1. tetragonal CdMgZn₂Se₄ (space group P-42m), (110)-plane biaxial strain: +2.4%, cell clamped out of plane: DFT (PBEsol) directional harmonic mean hole mass ⟨1/m_h*⟩⁻¹ 0.237 mₑ
2. Cd4AlVO8 (space group P2/m): SevenNet-l3i5 (machine-learned potential) compression modulus 132 GPa
3. monoclinic ordered Si₂.₅Ge₀.₅N₄ (space group Pm), biaxially strained by -0.75% in the (001) plane: DFT (PBE) directional harmonic mean hole mass ⟨1/m_h*⟩⁻¹ 1.118 mₑ, E_strained − E_unstrained 1.781 meV/atom, mean biaxial stress (tension positive) -3.330 GPa
4. orthorhombic K₅RbS₆ (space group Amm2), biaxially strained by -3% in the (100) plane: PET-MAD-S 1.6 (machine-learned potential) E_strained − E_unstrained 7.035 meV/atom, mean biaxial stress (tension positive) -1.200 GPa
5. Ca4P2O (space group I4/mmm): rev-vdW-DF2 volume 21.7 Å³ per atom
6. LiCo3O6 (space group C2/m), -2% biaxial strain in the (001) plane: vdW-DF-C09 maximum atom-resolved spin moment 0.532 μ_B, E_strained − E_unstrained 10.12 meV/atom, mean biaxial stress (tension positive) -8.484 GPa
7. tetragonal CdPbSe₂ (space group P4mm): rev-vdW-DF2 DOS within ~0.2 eV of E_F 0.174 states/eV per atom, average Fermi velocity 5.355 10⁵ m/s
8. triclinic CdZnPt₂F₁₂ (space group P-1), biaxially strained by -4.5% in the (001) plane: GLLB-SC (remark: doubtful) directional harmonic mean hole mass ⟨1/m_h*⟩⁻¹ 4.616 mₑ
9. tetragonal YAu₂P₂ (space group I4/mmm): SevenNet-l3i5 (machine-learned potential) E_f -0.46 eV per atom
10. alpha-cristobalite-like carbon dioxide (space group P4₁2₁2): PET-OMat-S+D3(BJ) (machine-learned potential) Voigt–Reuss–Hill shear modulus 146.1 GPa, VRH Young's modulus 319.8 GPa, elastic constant C11 353.2 GPa, elastic constant C12 29.88 GPa, elastic constant C13 48.90 GPa, elastic constant C33 236.1 GPa [lab value: CO2 (solid, Pa-3): Young's modulus = 13.12 GPa (80 K)]
11. rhombohedral KLiBi₂O₆ (space group R3): MACE-MPA-0 (machine-learned potential) elastic constant C44 37.32 GPa, Poisson's ratio ν_H in the Hill approximation 0.253, longitudinal acoustic velocity (polycrystalline average) 4.165 km/s, speed of sound (shear waves, polycrystal) 2.395 km/s, Debye temperature (elastic) 325.8 K
12. orthorhombic Cu₃Co (space group Cmmm): DFT (PBE) DOS within ~0.2 eV of E_F 0.643 states/eV per atom, average Fermi velocity 4.130 10⁵ m/s, spin polarization around the Fermi energy -46.50 %, maximum atom-resolved spin moment 1.501 μ_B
13. 2H-tungsten diselenide (space group P6₃/mmc): GW (G₀W₀@PBE) calculated band-gap energy 1.31 eV [lab value: band gap = 1.2 eV (2H, bulk, indirect)]
14. TiSnS4, sheet: DFT (PBEsol) (remark: doubtful) E_vac − E_F 6.28 eV
15. trigonal Ta₃Ge₂Si (space group P-3m1): DFT (PBEsol) (remark: doubtful: it includes the strain energy of another functional's geometry) E_f 0.01 eV per atom
16. TaNbC (space group P-3m1): DFT-LDA volume 13.4 Å³ per atom